Calculated properties

- rhombohedral CaMgSn2O6 [R3]: DFT-PBEsol V/N 12 Å³/atom